DFT results

| Formula | Symmetry | Case | Functional | Result |
|---|---|---|---|---|
| MnCo2Pb | Fm-3m | - | hybrid DFT (HSE06) | magnetic moment per atom 2.0 Bohr magnetons per atom |
| In3PAsSb | C2221 | - | DFT-PBEsol | ΔEf -0.1 eV per atom |
| Ni5As | Cmmm | - | DFT-PBEsol | polycrystalline longitudinal sound velocity 5.786 km/s; transverse sound velocity vt of the polycrystalline aggregate 2.798 km/s; Debye temperature derived from elastic moduli 423.5 K |
| Cd2HgS2Te | Imm2 | (010) in-plane biaxial strain of -1.5% | DFT (LDA) | theoretical VBM–CBM gap 0.0 eV |
| Ga3Al3B2P8 | R3m | - | GFN1-xTB (tight binding) | average volume per atom 19 Å³/atom |
| barium gadolinium tantalum oxide | Fm-3m | - | DD-r2SCANH | theoretical VBM–CBM gap 5.6 eV |
| KAgCdS2 | P2/c | - | DFT-PBEsol | harmonic average of the effective mass of holes over crystal directions 0.963 m_0; VRH shear modulus G 8.79 GPa; Young's modulus (Voigt–Reuss–Hill average) 23.19 GPa; VRH Poisson's ratio 0.320; polycrystalline longitudinal sound velocity 2.805 km/s |
| Hf2ZnN | P63/mmc | under 3 GPa pressure | DFT (r2SCAN) | density of states N(E) averaged over approximately EF ± 0.2 eV 0.371 states/eV per atom |
| AgIn2Sn | P4mm | - | hybrid DFT (HSE06) | lowest optical-branch frequency at the BZ center (negative for an imaginary mode) 18.82 cm-1 |
| HfV5 | Cmmm | - | AM05 | density of states N(E) averaged over approximately EF ± 0.2 eV 1.684 states/eV per atom |
| Cd3Se2Te | P3m1 | - | DFT (r2SCAN) | average volume per atom 31 Å³/atom |
| SrGe2Br3Cl3 | Cm | - | r2SCAN+rVV10 | calculated density 3.687 g/cm^3; average nearest-neighbor distance 2.692 Å; a 17.02 Å; lattice parameter b 4.138 Å; lattice parameter c 7.431 Å; lattice parameter β (conventional cell) 94.80 deg |